At the r2SCAN level, orthorhombic AmOS in Cmce shows a distance to the next valence band of its spin of 0.03 eV.
According to r2SCAN+rVV10, RbPb2PuBr8 in P2/m has a distance to the next valence band of its spin of 0.17 eV and a distance to the valence top of the other spin of 1.19 eV.